{"formula": "gaseous ReO", "case": "name: rhenium monoxide", "xc": "B2GP-PLYP-D3(BJ)//ωB97X-D3(BJ)", "remark": "not checked against measurements; a ground state's spin is unsure; lacks the spin-orbit correction", "adiabatic ionization potential [eV]": 8.66, "vertical electron affinity (VEA) [eV]": 1.45, "adiabatic EA [eV]": 1.59}
{"formula": "gaseous FeF(CO)", "case": "name: carbonylfluoroiron", "xc": "B2GP-PLYP-D3(BJ)//ωB97X-D3(BJ)", "remark": "not checked against measurements; spin-contaminated", "adiabatic ionization potential [eV]": 8.12, "vertical electron affinity (VEA) [eV]": 0.57, "adiabatic EA [eV]": 0.80, "vertical photodetachment energy of the anion [eV]": 0.99}
{"formula": "gaseous MnCl2", "case": "name: manganese dichloride", "xc": "CCSD(T)//ωB97X-D3(BJ)", "remark": "not checked against measurements; spin-contaminated", "adiabatic ionization potential [eV]": 10.87}
{"formula": "gaseous CrOBr3", "case": "name: tribromooxochromium", "xc": "ωB97M-V//ωB97X-D3(BJ)", "remark": "not checked against measurements; unsure, as CCSD(T) disagrees; the double hybrid and the other functionals disagree; a ground state's spin is unsure", "adiabatic ionization potential [eV]": 9.88}
{"formula": "gaseous FeI2(CO)3", "case": "name: tricarbonyldiiodoiron", "xc": "ωB97M-V//ωB97X-D3(BJ)", "remark": "not checked against measurements; a ground state's spin is unsure; spin-contaminated; lacks the spin-orbit correction", "adiabatic IE with rearrangement upon ionization [eV]": 8.64}
{"formula": "gaseous ZnI2", "case": "name: zinc diiodide", "xc": "r²SCAN-D4//ωB97X-D3(BJ)", "remark": "not checked against measurements", "adiabatic ionization potential [eV]": 9.30, "adiabatic EA [eV]": 1.44}
{"formula": "gaseous SiClI3", "case": "name: chlorotriiodosilane", "xc": "B2GP-PLYP-D3(BJ)//ωB97X-D3(BJ)", "remark": "not checked against measurements", "adiabatic IE with rearrangement upon ionization [eV]": 9.20, "vertical electron affinity (VEA) [eV]": 0.58, "adiabatic EA [eV]": 1.60, "vertical photodetachment energy of the anion [eV]": 2.64}
{"formula": "gaseous GeHF2Cl", "case": "name: chlorodifluorogermane", "xc": "r²SCAN-D4//ωB97X-D3(BJ)", "remark": "not checked against measurements", "adiabatic ionization potential [eV]": 11.95, "adiabatic EA [eV]": 1.13, "vertical photodetachment energy of the anion [eV]": 3.16}
{"formula": "gaseous CF3OCCF2", "xc": "ωB97M-V//ωB97X-D3(BJ)", "remark": "not checked against measurements", "adiabatic ionization potential [eV]": 8.83}
{"formula": "gaseous GeI2", "case": "name: diiodogermylene", "xc": "B2GP-PLYP-D3(BJ)//ωB97X-D3(BJ)", "remark": "not checked against measurements", "adiabatic ionization potential [eV]": 8.87, "adiabatic EA [eV]": 1.82}
{"formula": "gaseous InCl2(NSi2H6)", "case": "name: dichloro(disilylamido)indium", "xc": "PBE0-D3(BJ)//ωB97X-D3(BJ)", "remark": "not checked against measurements; the ion is at best metastable", "adiabatic ionization potential [eV]": 8.99}
{"formula": "gaseous ZrCl4", "case": "name: zirconium tetrachloride", "xc": "ωB97M-V//ωB97X-D3(BJ)", "remark": "not checked against measurements", "adiabatic ionization potential [eV]": 11.30, "vertical electron affinity (VEA) [eV]": 1.10, "adiabatic EA [eV]": 1.69, "vertical photodetachment energy of the anion [eV]": 2.31}